First-principles data

crystal  symmetry  system  functional  remark  result
one Ta adatom on defective free-standing monolayer 1T-PtSe2 (one Pt vacancy)  -  -  HSE06+rVV10 on r2SCAN+rVV10 geometries  the same calculation in r2SCAN+rVV10 missed its lab check; may not be converged; the atom pulls one of the sheet's from its place  energy relative to the free atom (at the transition state for passing through) -8.64 eV
the reaction CHCHCHCC* + O* → CCHCHCC* + OH* on Ru(10-11)  -  -  harmonic transition-state theory on rev-vdW-DF2  this method missed its lab check on barriers  log10 of the forward rate constant in s⁻¹ (200 °C, per site at unit coverages) 1.6; log10 of the forward rate constant in s⁻¹ (300 °C, per site at unit coverages) 3.6; log10 of the forward rate constant in s⁻¹ (400 °C, per site at unit coverages) 5.0; log10 of the backward rate constant in s⁻¹ (300 °C, per site at unit coverages) 5.3
Si3N4 on polar Al0.25Ga0.75N surfaces  -  Si atom (bonded to 4 N at 1.64 to 1.82 Å; 2.0 Å from the defect's centre; 3.0 Å into the amorphous Si3N4 from the interface at the N face (000-1) of Al0.25Ga0.75N) at an N vacancy (charge -1; 2.3 Å into the amorphous Si3N4 from the interface at the N face (000-1) of Al0.25Ga0.75N) in a stack  HSE06 ΔSCF  atoms' shifts narrowly missed their lab check; one small model of the interface; includes a wider rearrangement of the stack; a bond of the stack has broken; the frozen core made Si's shifts 12% too large in test molecules  core-level Si 2p binding-energy shift (relative to the mean line inside the amorphous Si3N4 without the defect) -1.46 eV
non-crystalline Ta2O5 with 4.7 surface OH groups per square nanometer  -  H2 adsorbed on a full inhibitor layer of butanethiol (bound by BuSH + OH* → C4H9S* + H2O; 3.1 per nm²), 1.27 nm² of surface per supercell  ωB97M-V//r2SCAN+rVV10  r2SCAN+rVV10 missed its lab check on layers' densities and losses; one patch of a glass that a learned potential made; the slab has a lower form  molecular adsorption energy (negative if bound) -0.10 eV
P42/nmc-phase HfO2 with 6.25% Al and 3.12% Si cation substitution, compensated by vacancies on 1.56% of the O sites  -  zero stress, one Hf29Al2SiO63 special quasirandom structure (SQS)  r²SCAN  the same calculation in r2SCAN+rVV10 missed its lab check; the tetragonal cell is distorted, and is tetragonal only on average  energy relative to the polar Pca21 phase -31.8 meV per formula unit
rutile GeO2  P42/mnm  As on Ge's site next to F on O's site, charge 0  r²SCAN  -  Bader charge of O (one atom 2.1 Å from the defect's centre) -1.26 e; Bader charge of Ge (one atom 2.3 Å from the defect's centre) 2.61 e; Bader charge of O (mean over 2 atoms 2.3 Å from the defect's centre) -1.26 e; Bader charge of O (one atom 2.5 Å from the defect's centre) -1.27 e; Bader charge of Ge (one atom 2.6 Å from the defect's centre) 2.60 e; Bader charge of O (mean over 2 atoms 2.8 Å from the defect's centre) -1.28 e
Pbca ZrO2 doped with 6.25% Y on the cation sublattice, with 1.56% charge-compensating plus 1.56% uncompensated vacancies on the O sublattice  -  zero stress, one Zr30Y2O62 special quasirandom structure (SQS)  r²SCAN  not checked against measurements  shortest edge of the pseudocubic cell 5.061 Å; middle edge of the pseudocubic cell 5.118 Å; longest edge of the pseudocubic cell 5.276 Å
gaseous AlF2(NCMe)  -  name: (acetonitrile)difluoroaluminium  ωB97M-V//ωB97X-D3(BJ)  not checked against measurements  adiabatic electron affinity (the anion is in loosely held pieces) 1.89 eV
CF2 over fluorinated rutile TiO2(110) bearing F at 5.2 nm⁻² in terminal and 5.2 nm⁻² in bridging sites  -  coverage 0.87 per nm², reacted: CF4 (with F2 from the surface, unbound)  RPBE-D3//r2SCAN+rVV10  not checked against measurements; electrons probably enter the slab's conduction band, so it's sensitive to the cell and method; depends on the slab's thickness; the surface is metastable, as it has a lower form; other products may be lower  reactive adsorption energy from the gas (negative if exothermic) -1.43 eV
polar orthorhombic ZrO2 (space group 29) with cation-site Ca at 3.12% and compensating O vacancies on 1.56% of the O sublattice  -  ε_biax = 0%, (111) film, one Zr31CaO63 SQS, monodomain, axes: 1 long, 3 along P (P = 0 in fluorite)  r2SCAN+rVV10  not checked against measurements  piezoelectric constant d33,f of a clamped film (along its normal) -2.34 pm/V
the gas-phase silylation HfI4 + SiH4 → Hf(SiH3)I3 + HI  -  -  PW6B95-D3(BJ)//ωB97X-D3(BJ)  not checked against measurements  reaction enthalpy at 298 K 189.0 kJ/mol
BaIrIn2  Cmcm  r2SCAN structure, axes a < c < b  r2SCAN + spin-orbit coupling + Boltzmann transport with a constant relaxation time  the same calculation in r2SCAN missed its lab check on Hall coefficients for a constant mean free path; a component's sign depends on the scattering that is assumed; so anisotropic that a polycrystal's value can lie far from the mean  ordinary weak-field Hall coefficient at 295 K (negative if electron-like) (field along a) 4.35 ×10⁻¹⁰ m³/C; ordinary weak-field Hall coefficient at 295 K (negative if electron-like) (field along b) 5.47 ×10⁻¹⁰ m³/C; ordinary weak-field Hall coefficient at 295 K (negative if electron-like) (field along c) 3.27 ×10⁻¹⁰ m³/C; ordinary weak-field Hall coefficient at 295 K (negative if electron-like) (averaged over directions) 4.36 ×10⁻¹⁰ m³/C
non-crystalline In–Ga–Zn oxide with [In]:[Ga]:[Zn] = 5:1:6  -  O atom (neighbours Zn at 1.96 Å (which has 4 O), Zn at 2.02 Å (4 O), In at 2.09 Å (4 O), Zn at 2.10 Å (4 O); 2.3 Å from the defect) at an O vacancy (charge 0; the missing O was bonded to 2 In and 2 Zn; nearest metals Zn at 2.1 Å, In at 2.3 Å, Zn at 2.3 Å, In at 2.5 Å and Zn at 2.9 Å), convolved with a 1 eV broadening function, energies calibrated on the observed peak of ZnO  r2SCAN with half a core hole  such values missed their lab check; a learned potential made the glass; it may ionize in a larger cell  onset of the O K-edge absorption (where the cross-section reaches 0.25 Mb) 530.81 eV; centroid of the O K-edge absorption (over 528 to 548 eV) 538.49 eV; peak energy of the O K-edge absorption (1st of 3 peaks) 534.1 eV; peak energy of the O K-edge absorption (2nd of 3 peaks) 538.0 eV; peak energy of the O K-edge absorption (3rd of 3 peaks) 542.7 eV
GeSi3  P-4m2  Er on Ge's site, an ordered alloy  r2SCAN with HSE06 band edges  such peaks were too low in GaN; this method missed its lab check on levels  emission peak if radiative (electron capture at charge 0) 0.62 eV
bixbyite yttrium oxide  -  Si incorporated on the O sublattice  DD-RSH-CAM  this charge state isn't settled  distance from the Si atom to its nearest neighbour, O (charge +6) 1.60 Å; displacement of the Si atom from the lattice site (charge +6) 2.36 Å; distance from the Si atom to its nearest neighbour, O (charge +5) 1.61 Å; displacement of the Si atom from the lattice site (charge +5) 2.41 Å; distance from the Si atom to its nearest neighbour, O (charge +4) 1.65 Å; displacement of the Si atom from the lattice site (charge +4) 2.35 Å
F_O in amorphous In-Ga-Zn-O (In:Ga:Zn = 2:1:1)  -  on O site, pre-defect bond distances 1.97 Å to Zn and 2.16/2.18/2.26 Å to In  DD-PBE0  a learned potential made the glass; not checked against measurements; one site in one model  transition level below conduction band (+1/-1) -0.40 eV